DFT results

isolated neutral B–Ne atom pair, vs. E_cm, classical scattering on the repulsive part of V(r), lowest state found / scalar-relativistic r²SCAN (remark: not checked against measurements) / momentum-transfer cross section (at 100 eV) 1.28 Å² / momentum-transfer cross section (at 300 eV) 0.671 Å² / momentum-transfer cross section (at 1000 eV) 0.246 Å² / momentum-transfer cross section (at 3000 eV) 0.0793 Å²
amorphous HfO2 with 6.7 OH per nm², H2 adsorbed on a full inhibitor layer of acetic acid (bound by AcOH + OH* → C2H3O2* + H2O; 6.7 per nm²), 1.19 nm² cell / ωB97M-V//r²SCAN+rVV10 (remark: r2SCAN+rVV10 missed its lab check on layers' densities and losses; one patch of a glass that a learned potential made) / molecular adsorption energy (negative if bound) -0.11 eV
5-layer stack of WSe2 in AbA CaC AbA BaB AcA stacking, stacking notation starts at the bottom, capitals mark anions / HSE06 on r²SCAN+rVV10 geometries (remark: not checked against measurements) / valence band maximum relative to the vacuum above (at Γ) -5.293 eV / share of the valence band maximum on layer 1 from the bottom 3 % / share of the valence band maximum on layer 2 from the bottom 18 % / share of the valence band maximum on layer 3 from the bottom 37 % / share of the valence band maximum on layer 4 from the bottom 33 % / share of the valence band maximum on layer 5 from the bottom 9 %
MoOCl4 adsorbed on bare cubic TaN(100), distorted, coverage 0.65 per nm², intact / r²SCAN+rVV10 (remark: partly dissociated, with a bond stretched by over 18%; the thin slab distorts; the surface is metastable, as it has a lower form; at best metastable, as a reacted form is lower in r2SCAN+rVV10) / deformation energy of the surface 2.50 eV / deformation energy of the adsorbate 4.91 eV / interaction energy of the deformed adsorbate and surface -14.96 eV / nonlocal dispersion term of the adsorption energy -0.75 eV / zero-point energy change on adsorption 0.04 eV / highest harmonic wavenumber of the adsorbate 748 cm-1